Calculated properties

Calculations on a surface Co atom (bonded to 7 Si, and to Ta of the adsorbate; 0.2 Å below the adsorbate-free surface's top heavy atom) beside reacted Ta(NMe2)5 (split into C8H24N4Ta (on Co and Si) and C2H6N (on Si)) on pristine CoSi2(111) terminated by a complete Si–Co–Si triple layer (coverage 0.91 per nm²) with PBEsol ΔSCF on r2SCAN+rVV10 geometries (remark: its lab check passed, but had no case like this; other products may be lower) yield an EB(Co 2p3/2) − EB(substrate Co 2p3/2) of -0.04 eV.

With PBEsol ΔSCF on r2SCAN+rVV10 geometries, we obtain for a surface Co atom (bonded to 9 Co, and to O of the adsorbate; 0.2 Å above the adsorbate-free surface's top heavy atom) beside intact adsorbed MeOH on pristine Co(0001) (coverage 1.19 per nm²) (remark: about the mean of a spin-split line) an EB(Co 2p3/2) − EB(substrate Co 2p3/2) of -0.13 eV.